[transition-state theory on r²SCAN+rVV10] La2Si2O7 in the amorphous state, reaction La-O + CH3OH → La-OCH3 + H-O of one molecule with one La-O bond, one scissile bond of 2.16 Å chosen for a low-energy transition state and product, 6 O around the attacked La, 3 La around the leaving O at 127° and 138° to the scissile bond (remark: not checked against measurements; a learned potential made the glass; other bonds change too; the attacked bond doesn't fully break; the starting state may be no true minimum; no tunnelling or back reaction): log10 prefactor (s⁻¹, incl. ZPE term, 25 °C) = 13.8, log10 prefactor (s⁻¹, incl. ZPE term, 400 °C) = 12.9, log10 prefactor (s⁻¹, incl. ZPE term, 900 °C) = 12.6
[RPBE on r²SCAN geometries] Ta2AlC in P63/mmc, no. 194, vacancy-mediated Ni diffusion, replacing aluminum, with an aluminum-site vacancy as its partner (remark: the same calculation in r2SCAN missed its lab check; a lower path may be missing; diffusion in real samples may be far faster): diffusion activation energy at the equilibrium vacancy concentration, bulk Al reference = 3.48 eV
[HSE06 on r²SCAN geometries] amorphous indium gallium zinc oxide with an atomic ratio of In:Ga:Zn = 10:1:1, H atom (neighbours In at 1.92 Å (which has 5 O), In at 2.12 Å (5 O); nearest O at 2.42 and 2.45 Å) at interstitial H (charge -1; as H on metal; nearest metals In at 1.9 Å, In at 2.1 Å, Ga at 2.3 Å, Ga at 2.6 Å and In at 2.8 Å) (remark: such values missed their lab check, which had only other elements; a learned potential made the glass; usually not the lowest form at this charge): ²H quadrupolar coupling constant (C_Q) = 0.044 MHz, electric field gradient asymmetry parameter = 0.23
[r²SCAN+rVV10//rev-vdW-DF2] reaction Ni(acac)2* → Ni(acac)* + acac* on Ni/Si-terminated NiSi(111) precovered with 2.6 Si per nm², 1.54 nm² cell, acac: acetylacetonate (remark: the same calculation in rev-vdW-DF2 missed its lab check on clean surfaces' barriers; DFT didn't follow the whole path; it binds differently on the clean surface; the clean surface's value is doubtful): difference in gas-referenced transition-state energy between the covered and clean surfaces (covered − clean) = 0.80 eV
[r2SCAN] amorphous indium gallium zinc oxide with an atomic ratio of In:Ga:Zn = 1:2:1, O atom (bonded to 2 Ga and 2 Zn; to 2 Ga and 1 Zn without the defect; 2.35 Å from the defect) at an O vacancy with one H 2.4 Å away (charge -1; as H on metal; the missing O was bonded to 3 Ga; the metals nearest to the vacant site are Ga at 1.4 Å, Zn at 2.0 Å, Ga at 2.3 Å, Zn at 3.0 Å and Ga at 3.2 Å) (remark: not checked against measurements; a learned potential made the glass; metals trap two of the electrons, and in HSE06 such forms are almost never as stable as charge +1; without the cell's charged background, about 0.2 eV higher per unit of positive charge; with the core hole its sign may differ): initial-state contribution to the O 1s binding energy shift from the average over O atoms in the defect-free film = -0.31 eV, O 1s BE shift (initial state only, same atom, defective minus pristine) = -0.42 eV
[PBEsol on HSE06 geometries] bixbyite yttrium(III) oxide, Ca–Ge defect pair (Ca_Y–Ge_Y), charge +1, spin 1/2, on the Y site with 6 O at a mean 2.28 Å and the Y site with 6 O at a mean 2.28 Å, about C1 symmetry, nucleus: O with 4 Y at 2.20 to 2.36 Å, 2.75 Å from the atom with the most spin: ¹⁷O isotropic hyperfine coupling constant = -10.3 MHz, electron–nuclear dipolar coupling constant T for ¹⁷O (A∥ = A_iso + 2T) = -16.8 MHz, nuclear quadrupole coupling constant of ¹⁷O = 1.25 MHz, atomic spin population (Voronoi partitioning) = 0.108 electrons
[HSE06] GeO2/Ge(001) interface, Ge atom (bonded to 3 Ge at 2.53 to 2.62 Å; 0.0 Å from the defect's centre; 1.1 Å into the Ge from the interface) at a Ge dangling bond (backed by three Ge) (charge -1; 1.1 Å into the Ge from the interface) in a stack (remark: one small model of the interface): ground-state intrinsic atomic orbital (IAO) charge on the germanium atom = -0.02 e
[PBEsol ΔSCF on r²SCAN+rVV10 geometries] hydroxylated m-HfO2(-111) slab with 2.3 singly coordinated and 2.3 bridge-bonded OH groups per nm² of surface, C atom (in C8H20N2OTa; bonded to 2 H, N and C; one of 2 alike) of the adsorbed product of the step O-Ta(NtBu)(NEt2)2* + H2O → O-Ta(NtBu)(NEt2)(OH)* + HNEt2 (earlier: Ta(NtBu)(NEt2)3 binds at O-H and loses NEt2 as HNEt2), surface concentration Γ = 0.76 nm⁻² (remark: its lab check passed, but had no case like this; the product may have lower forms): EB(C 1s) (adsorbate-free surface E_vac = 0, calibrated to one experimental line) = 290.99 eV